{"formula": "Si–N bond rupture upon H3PO4 attack on the silicon nitride model compound Si(NH2)(OH)2-NH2 in aqueous media", "case": "3 further explicit waters, etchant at 1 mol/L, associative path", "xc": "LC-ωPBE-D3(BJ)/SMD//B3LYP-D4", "remark": "this method missed its lab check; in ωB97M-V/SMD it lies below a neighboring minimum, so is no barrier from that side", "ΔG of TS2 vs. separated reactants (H transfer, 25 °C) [kJ mol⁻¹]": -30.1}
{"formula": "initially clean Ge(100)-p(2×2) with buckled dimers after adsorption of 4.7 I atoms per nm²", "case": "removal of one surface atom as GeI4(g), 1.28 nm² cell", "xc": "HSE06//r²SCAN+rVV10", "remark": "not checked against measurements; an upper bound", "lowest removal energy found among the sites, with any ligands supplied by the surface [eV]": 4.53}
{"formula": "amorphous In-Zn oxide (In:Zn = 5:1)", "case": "O atom (bonded to 4 In; 2.96 Å from the defect) at an O vacancy holding one H (charge -1; as H on metal; the missing O was bonded to 3 In; nearest metals In at 1.8 Å, In at 2.1 Å, In at 2.4 Å, In at 3.4 Å and In at 3.6 Å)", "xc": "r2SCAN meta-GGA", "remark": "not checked against measurements; a learned potential made the glass; it may ionize in a larger cell; metals trap two of the electrons, and in HSE06 such forms are almost never as stable as charge +1; without the cell's charged background, about 0.2 eV higher per unit of positive charge; with the core hole its sign may differ", "initial-state contribution to the O 1s binding energy shift from the average over O atoms in the defect-free film [eV]": 0.09, "defect-induced initial-state shift in the O 1s binding energy of the same atom [eV]": 0.00}
{"formula": "reactant complex of the gas-phase ligand exchange Ni(CH2CHCH2)Cp + In(CH3)3 → Ni(CH3)Cp + In(CH2CHCH2)(CH3)2", "case": "singlet", "xc": "ωB97X-D3(BJ)", "nickel–carbon distance for the bond that the reaction cleaves [Å]": 1.96, "MBO(Ni–C) for the bond broken during the reaction": 2.02, "indium–carbon distance for the bond that the reaction cleaves [Å]": 2.16, "MBO(In–C) for the bond broken during the reaction": 1.03, "nickel–carbon distance for the bond that the reaction forms [Å]": 3.76, "Ni–C Mayer BO (bond made in the reaction)": 0.00}
{"formula": "a shorted capacitor of polar (Pca21) HfO2 (001) between Mo(110) electrodes", "case": "8 cation planes thick, bcc Mo strained to fit the film, abrupt single-domain model, polarization counted from cubic fluorite, with 1/2 O added for each outermost cation at its top interface, polarized toward the top interface", "xc": "LDA on r²SCAN+rVV10 geometries", "remark": "not checked against measurements; includes any change in the interface's reconstruction", "energy of the oxidized interface relative to the stoichiometric one (uncorrected, referenced to O2 at 0 K) [eV per O added]": -4.53}
{"formula": "amorphous In-Ga-Zn oxide (In:Ga:Zn = 1:2:1)", "case": "O atom (bonded to 1 In, 1 Ga and 1 Zn at 1.80 to 2.10 Å), defect-free, quenched sample 5", "xc": "r²SCAN with semicore states", "remark": "such values missed their lab check; a learned potential made the glass", "¹⁷O quadrupolar coupling constant C_Q [MHz]": 4.63}
{"formula": "Cl at the (11-24)[1-100] symmetric tilt grain boundary in hcp Ru", "case": "substituting for Ru, 1.55 solute atoms per nm²", "xc": "r2SCAN meta-GGA", "nearest-neighbour Cl–Ru spacing (minimum) [Å]": 2.32, "Q_Bader of solute Cl [e]": -0.56, "GB expansion along the plane normal, referenced to the clean GB [Å]": -0.02}
{"formula": "amorphous Ga2O3", "case": "O atom (bonded to 3 Ga; 3.08 Å from the defect) at an O vacancy (charge +2; the missing O was bonded to 3 Ga; nearest metals Ga at 1.7 Å, Ga at 2.0 Å, Ga at 2.8 Å, Ga at 3.3 Å and Ga at 3.3 Å)", "xc": "HSE06 on r²SCAN geometries", "remark": "such values missed their lab check; a learned potential made the glass; includes a lasting rearrangement of the glass", "¹⁷O quadrupolar coupling constant C_Q [MHz]": 6.34}
{"formula": "pristine (001) facet of m-HfO2", "case": "Si atom (bonded to H and 3 C, and to Hf of the surface) of intact adsorbed SiHMe3, coverage 0.95 per nm²", "xc": "HSE06 ΔSCF on r²SCAN+rVV10 geometries", "remark": "not checked against measurements; the surface is metastable, as it has a lower form; at best metastable, as a reacted form is lower", "core-level Si 2p3/2 binding-energy shift (relative to Si bonded to H and 3 C in gaseous SiHMe3) [eV]": 0.44}
{"formula": "amorphous Ga-Zn oxide (Ga:Zn = 1:2)", "case": "O atom (neighbours Zn at 1.89 Å (which has 4 O), Zn at 1.92 Å (4 O), Zn at 2.00 Å (4 O), Zn at 2.13 Å (3 O); 3.31 Å from the defect) at an O vacancy (charge 0; the missing O was bonded to 1 Ga and 2 Zn; nearest metals Zn at 1.6 Å, Zn at 1.6 Å, Ga at 1.6 Å, Zn at 3.3 Å and Zn at 3.4 Å)", "xc": "r²SCAN with half a core hole", "remark": "such values missed their lab check; a learned potential made the glass", "O K-edge absorption onset shift relative to the same atom without the defect [eV]": 0.29, "O K-edge absorption centroid shift relative to the same atom without the defect [eV]": 0.12}
{"formula": "gold segregated at the Mo(001)∥TiN(001) coincidence interface", "case": "substituting on the most open Mo site, one solute atom per 0.79 nm², matched at 8:9 surface cells, rotated by 45°, TiN strained by -0.7% and -0.7%", "xc": "r2SCAN meta-GGA", "remark": "not checked against measurements; an idealized interface, with no sites tried inside the TiN", "segregation energy relative to a substitutional site in bulk Mo (negative = favorable segregation) [eV]": -0.42}
{"formula": "fluorinated rutile SnO2(110), with 9.3 F per nm²", "case": "reaction Sn(C2H5)* + 3 F* → Sn vacancy + SnF3(C2H5)(g) at a top Sn atom (originally bonded to 5 O and 1 F), 1.29 nm² cell", "xc": "HSE06-D3(BJ)//r²SCAN+rVV10", "remark": "not checked against measurements; a state may be metastable; sensitive to the slab's thickness", "etch product desorption energy [eV]": 5.61}
{"formula": "cleavage of the Mo–O bond by aqueous Cl⁻ in the MoO2(OH)-OMoO2OH cluster model of MoO3", "case": "3 further explicit waters, etchant at 1 mol/L, an alternative to the lowest path found, a path on which the metal first binds the new group", "xc": "LC-ωPBE-D3(BJ)/SMD//B3LYP-D4", "remark": "this method missed its lab check; the metal has fewer neighbors than in many solids, so may react far more easily than its film; the metal may hold too few waters; ωB97M-V's barriers on metals are below measured ones; forms with a further bridge, which can be much lower, were left out", "activation free energy at 25 °C (largest rise from the reactants or any earlier minimum) [kJ mol⁻¹]": 47.9}
{"formula": "unpassivated TiN(100) surface", "case": "reaction WCl5 → WCl4* + Cl* (dissociative adsorption), 1.16 nm² cell", "xc": "rev-vdW-DF2//r²SCAN+rVV10", "remark": "not checked against measurements; its electronic state is in doubt", "E_ads before reaction (negative = bound) [eV]": -5.18, "reaction energy relative to the separated reactants [eV]": -5.25}
{"formula": "amorphous In-Zn-O with In:Zn = 1:5", "case": "In atom (with a share of the trapped electrons; neighbours O at 2.14, 2.17, 2.22 and 2.37 Å; nearest metal Zn at 2.55 Å; 3.0 Å from the defect) at an O vacancy holding one H (charge -1; as H on metal; the missing O was bonded to 4 Zn; nearest metals Zn at 1.9 Å, Zn at 1.9 Å, Zn at 2.0 Å, Zn at 2.5 Å and In at 3.0 Å)", "xc": "HSE06 ΔSCF on r²SCAN geometries", "remark": "not checked against measurements; a learned potential made the glass; it may ionize in a larger cell; metals trap two of the electrons, and in HSE06 such forms are almost never as stable as charge +1; without the cell's charged background, about 0.2 eV higher per unit of positive charge", "In 3d chemical shift in binding energy, referenced to the average of all In sites in the defect-free film [eV]": -0.64}
{"formula": "diamond cubic silicon", "case": "Sb–Te defect pair (Sb_Si–Te_Si), net spin 0 μB at charge +1 and 1 μB at charge 0", "xc": "HSE06 hybrid DFT", "remark": "it has rearranged away from the named sites; depends on the cell's size; such energies were too low in their lab check", "vertical photoionisation energy for electron release from charge state 0 [eV]": 0.11, "classical (Franck-Condon) emission energy for radiative hole capture at charge 0 [eV]": 1.03, "vertical absorption energy for exciting a valence band electron to the defect at charge +1 [eV]": 1.09}
{"formula": "formation of H2O and SiH2(OH)2 from H2O2 and SiH3(OH) in aqueous solution", "case": "undissociated molecules at 1 mol/L in pure water, no explicit solvent", "xc": "PBE0-D3(BJ)/SMD//B3LYP-D4", "remark": "checked against only a few measurements", "Gibbs free energy change for the reaction at 25 °C [kJ mol⁻¹]": -435.2}
{"formula": "pristine (0001) facet of α-phase Al2O3", "case": "Cl atom (bonded to Al of the surface) of the adsorbed product of the step BCl3 → BCl2* + Cl*, coverage 0.73 per nm²", "xc": "r²SCAN ΔSCF on r²SCAN+rVV10 geometries", "remark": "not checked against measurements; the product may have lower forms", "Cl 2p3/2 XPS chemical shift referenced to the Cl atom bonded to B in the free BCl3 molecule [eV]": -3.66, "Cl 2p3/2 CLS in the initial-state approximation, relative to Cl bonded to B in isolated BCl3 molecules [eV]": -2.72, "final-state contribution to the Cl 2p3/2 core-level shift relative to Cl bonded to B in gas-phase BCl3 [eV]": -0.94}
{"formula": "step Rh(1,5-COD)(Cp)* ⟶ Rh(cyclo[CCH2CH2CHCHCH2CH2CH])(Cp)* + H* on the (100) surface of Rh", "case": "cod: 1,5-cyclooctadiene", "xc": "harmonic transition-state theory on RPBE//rev-vdW-DF2", "remark": "only an estimate, as no saddle converged", "base-10 logarithm of the forward reaction rate constant in s⁻¹ at 200 °C": 3.3, "base-10 logarithm of the forward reaction rate constant in s⁻¹ at 300 °C": 4.8, "base-10 logarithm of the forward reaction rate constant in s⁻¹ at 400 °C": 5.9, "log10 of the reaction probability per gas-surface collision at 300 °C": -10.3}
{"formula": "unmodified platinum (111)", "case": "ordered monolayer of the phosphonic acid C11H26NO3P (R-PO(OH)2 → RPO3H* + ½ H2, R = 11-aminoundecyl), 4.28 molecules per nm², 2 per cell", "xc": "r²SCAN+rVV10 on rev-vdW-DF2 geometries", "remark": "this kind of calculation missed its lab check; such changes were mostly too negative", "change in work function after coating (Δφ) [eV]": -2.86}
{"formula": "a Si dangling bond (backed by three O) near the interface of SiO2 on Si0.75Ge0.25(001) strained to Si", "case": "3.6 Å into the amorphous SiO2 from interface 2, total charge 0, reaction: Si-H + NH3 → Si-NH2 + H2", "xc": "HISS", "remark": "one path at one site in one model; an end point may not be fully relaxed; the products have a lower arrangement; not checked against measurements", "backward barrier [eV]": 1.83}
{"formula": "ferroelectric lithium tantalate", "sg": "No. 161", "case": "P dopant on an O site", "xc": "DD-RSH-CAM", "remark": "an unsure finite-size correction; this method missed its lab check", "(+7/+5) CTL above the VBM [eV]": 3.92, "(+7/+5) CTL below the CBM [eV]": 2.62}
{"formula": "single Na adatom on 1L-WSe2", "xc": "transition-state theory on rev-vdW-DF2 with r²SCAN+rVV10's prefactor", "remark": "the same calculation in r2SCAN+rVV10 missed its lab check on barriers; only a scale, as the barrier is under 3 kT", "jump rate per path along the easiest diffusion direction at 25 °C [s⁻¹]": 4.2e+11, "jump rate per path along the easiest diffusion direction at 100 °C [s⁻¹]": 6.1e+11, "jump rate per path along the easiest diffusion direction at 250 °C [s⁻¹]": 9.2e+11, "jump rate per path along the easiest diffusion direction at 400 °C [s⁻¹]": 1.2e+12}
{"formula": "clean (110) face of GaSb", "case": "reaction Bi(CH3)3(g) → Bi(CH3)2* + CH3* (dissociative adsorption; Bi(CH3)2 goes to the Sb atom and CH3 to the Ga atom) at two bonded surface atoms (bare Ga and bare Sb), 1.58 nm² cell", "xc": "transition-state theory on HSE06-D3(BJ)//r²SCAN+rVV10", "remark": "r2SCAN+rVV10 missed its lab check on barriers; a higher saddle may lie on the way", "base-10 logarithm of the per-site rate (s⁻¹, per free site) of barrier crossing from the gas at 1 Torr and 400 °C": -1.0, "base-10 logarithm of the per-site rate (s⁻¹, per free site) of barrier crossing from the gas at 1 Torr and 550 °C": -0.6, "base-10 logarithm of the per-site rate (s⁻¹, per free site) of barrier crossing from the gas at 1 Torr and 700 °C": -0.2, "log10 k (s⁻¹) for barrier crossing from the adsorbed state, 400 °C": 3.0, "log10 k (s⁻¹) for barrier crossing from the adsorbed state, 550 °C": 4.9, "log10 k (s⁻¹) for barrier crossing from the adsorbed state, 700 °C": 6.2}
{"formula": "monoclinic zirconia", "sg": "No. 14", "case": "N–F defect pair (N_O–F_i), charge -1, spin 1/2, on the O site with 3 Zr at a mean 2.09 Å, about C1 symmetry, nucleus: Zr with 6 O at 2.08 to 2.32 Å, 1 N at 2.12 Å and 1 F at 2.28 Å, 2.12 Å from the atom with the most spin", "xc": "HSE06 hybrid DFT", "remark": "this charge is never the stable one; the isotropic part lacks core polarization", "⁹¹Zr dipolar hyperfine term T (A∥ = a_iso + 2T) [MHz]": -2.85}
{"formula": "dissociation of adsorbed Al(CH3)3Cl into Al(CH3)3* and Cl* on Al-terminated ZrAl3(110) (D0₂₃ structure)", "xc": "rev-vdW-DF2", "remark": "this method missed its lab check", "transition-state energy relative to the adsorbed reactant [eV]": 0.52}
{"formula": "ScAl", "sg": "Pm-3m", "case": "Cd migration by the vacancy mechanism, on Sc's site, paired with a vacancy of Sc", "xc": "r2SCAN meta-GGA", "Bader charge on Cd in the most stable configuration [e]": -0.50, "m_Cd, lowest-energy state [Bohr magnetons]": 0, "relaxation volume Ω_rel of the lowest-energy state [Å^3]": -10.6, "nearest cadmium-aluminum separation in the lowest-energy state [Å]": 2.94, "nearest cadmium-scandium separation in the lowest-energy state [Å]": 3.20}
{"formula": "Hf on Mo's site beside O on S's site in free-standing monolayer 2H-MoS2", "xc": "HSE06 hybrid DFT", "remark": "such sites, shapes and spins missed their lab check", "net Bader charge of Hf in the 0 charge state [e]": 2.10, "nearest-neighbour O–Mo distance in charge state 0 [Å]": 2.02, "net Bader charge of O in the 0 charge state [e]": -1.16, "net spin magnetic moment (q = -1) [Bohr magnetons]": 1, "nearest-neighbour Hf–O distance in charge state -1 [Å]": 2.06, "net Bader charge of Hf in the -1 charge state [e]": 2.08}
{"formula": "graphene-supported Nb_6 cluster", "case": "lowest form found, unreacted with the surface", "xc": "rev-vdW-DF2", "remark": "the same calculation in r2SCAN+rVV10 missed its lab check; the program warned about an electronic state", "per-atom atomization energy of the supported cluster, to free atoms and the bare surface [eV]": 4.97}
{"formula": "α-cristobalite SiO2(101) with 4.9 single silanols per nm²", "case": "C atom (in a molecule with no bond to the surface; bonded to O and 2 C; one of 2 alike) of intact adsorbed 2,2,6,6-tetramethyl-3,5-heptanedione (enol), coverage 0.61 per nm²", "xc": "PBEsol ΔSCF on r²SCAN+rVV10 geometries", "remark": "not checked against measurements", "core-level C 1s binding-energy shift (relative to C bonded to O and 2 C in gaseous Hthd, a mean over 2 such atoms) [eV]": 0.41}
{"formula": "amorphous In-Ga-O with In:Ga = 1:5", "case": "Ga atom (bonded to 4 O; 3.87 Å from the defect) at interstitial H (charge +1; as a hydroxyl; nearest metals Ga at 2.3 Å, Ga at 2.5 Å, In at 2.5 Å, Ga at 2.6 Å and Ga at 3.0 Å)", "xc": "HSE06 on r²SCAN geometries", "remark": "such values missed their lab check; a learned potential made the glass", "⁷¹Ga quadrupole coupling C_Q (eQV_zz/h) [MHz]": 25.7}
{"formula": "hydroxylated bixbyite In2O3(111) with 3.4×10¹⁴ cm⁻² bridging OH groups", "case": "reaction O-H* + O-ZnEt* → (O)2Zn* + C2H6 (later ligand exchange; following O-H* + ZnEt2 → O-ZnEt* + C2H6; the grafted Zn is bonded to one O and one OH of the surface), 1.78 nm² cell", "xc": "transition-state theory on HSE06-D3(BJ)//r²SCAN+rVV10", "remark": "r2SCAN+rVV10 missed its lab check on barriers; may be largely strain", "log10(k/s⁻¹) at 100 °C": -8.7, "log10(k/s⁻¹) at 200 °C": -4.3, "log10(k/s⁻¹) at 300 °C": -1.4, "log10(k/s⁻¹) at 400 °C": 0.7}